First-principles data

Calculations on CaPaCl6 (C2/m, monoclinic) with r²SCAN+rVV10 yield a calculated band-gap energy of 1.18 eV.
Calculations on K3NaZn2F9 (P-3m1, trigonal) with HSE yield a max abs(m) in Zn atomic spheres of 0.15 μ_B and a max abs(m) in F atomic spheres of 0.10 μ_B.
Calculations on KLiLaTe4 (P4/nmm, tetragonal) with r²SCAN+rVV10 yield a Bader partial charge averaged over K sites of 0.79 e, a Bader partial charge averaged over Li sites of 0.87 e, a Bader partial charge averaged over La sites of 1.69 e and a Bader partial charge averaged over Te sites of -0.84 e.
Calculations on CoPtSbO6 (P4_2nm, tetragonal) with r²SCAN+U yield a distance to the convex hull of 12 meV/atom, a mass density of 8.03 g/cm3 and an energy of formation including the spin-orbit interaction of -1.223 eV/atom.
Calculations on MnRu6Al5 (Cmmm, orthorhombic) with r²SCAN yield a V_zz(Mn) of 0.27 ×10²¹ V/m², an asymmetry parameter η of the Mn EFG tensor of 0.93, an unsigned quadrupole coupling constant (QCC) of Mn of 2.12 MHz and a highest nuclear quadrupole resonance frequency of manganese of 0.568 MHz.
Calculations on NaLi2SbCl8 (P-1) with r²SCAN+rVV10 yield a calculated band-gap energy of 1.59 eV.
Calculations on GdMoC2 (Pnma) with r²SCAN yield a g(E_F) of 0.32 per eV per atom.
Calculations on Tl4CaU3O12 (Im-3m, cubic) with r²SCAN yield a nearest-neighbour bond length d(U–O) of 1.95 Å, a nearest-neighbour bond length d(Ca–O) of 2.39 Å and a nearest-neighbour bond length d(Tl–O) of 3.07 Å.
Calculations on NaGaSi3O8 (P-1) with r²SCAN yield a nearest-neighbour bond length d(Si–O) of 1.60 Å, a nearest-neighbour bond length d(Ga–O) of 1.81 Å and a nearest-neighbour bond length d(Na–O) of 2.37 Å.
With r²SCAN, we obtain for CaLaPd2Zn2 (P-3m1, trigonal) a perceptual lightness L* of 80, a CIELAB red-green coordinate a* of 3, a b* of 7 and a C* value in CIELAB color space of 7.
Calculations on Hf2Al3 (P4/m) with r²SCAN yield a reflectivity at 450 nm of 50 %, a reflectivity at 550 nm of 53 %, a reflectivity at 633 nm of 54 % and a reflectivity at 650 nm of 54 %.
With r²SCAN, we obtain for Ca2Al7 (R-3m) an ε″ (interband, 0.5 eV) of 165, an ε″ (interband, 0.75 eV) of 72, an ε″ (interband, 1 eV) of 45, an ε″ (interband, 1.25 eV) of 39, an ε″ (interband, 1.5 eV) of 37 and an ε″ (interband, 2 eV) of 26.